- chlorinated monoclinic HfO2(-111), with 2.3 terminal Cl and 6.9 bridging Cl per nm², recoil ejection of HfCl from the surface, kick along the outward normal to the group HfCl as a whole with ligands that it shared with its neighbours, which has 4 Hf-O, 2 Hf-Cl and 2 Cl-Hf bonds to the surface and whose Hf lies 2.16 Å below the highest atom, 1.31 nm² cell at 0 K, one trajectory after a recoil of 22.87 eV, the departing fragment being the kicked atoms with any ligands that hung on them, less any that have broken away: r²SCAN molecular dynamics (remark: may be off, as the trajectory didn't conserve energy well) departing fragment's kinetic energy normal to the surface at 13.06 fs 20.73 eV, departing fragment's kinetic energy normal to the surface at 23.65 fs 18.16 eV, departing fragment's kinetic energy normal to the surface at 37.15 fs 15.61 eV, departing fragment's kinetic energy normal to the surface at 51.36 fs 12.90 eV, departing fragment's kinetic energy normal to the surface at 65.86 fs 9.77 eV, departing fragment's kinetic energy normal to the surface at 85.14 fs 5.52 eV
- free-OH-terminated a-SiO2, reconstructed, then dosed with HF at 0.7 nm⁻², recoil ejection of SiF(OH) from the surface, 18.65 eV kick of the SiF(OH) group as a whole away from the surface along its normal, attached through 2 Si-O bonds, Si 1.39 Å below the topmost atom, 1.45 nm² cell at 0 K, one trajectory, fragment = kicked atoms with any co-departing ligands, minus dropped ones: r²SCAN molecular dynamics (remark: a learned potential made the glass) departing fragment's kinetic energy normal to the surface at 7.19 fs 16.29 eV, departing fragment's kinetic energy normal to the surface at 15.5 fs 11.64 eV, departing fragment's kinetic energy normal to the surface at 23.93 fs 7.55 eV, departing fragment's kinetic energy normal to the surface at 36.54 fs 3.21 eV, departing fragment's kinetic energy normal to the surface at 61.71 fs 0.91 eV, departing fragment's kinetic energy normal to the surface at 103.71 fs 0.23 eV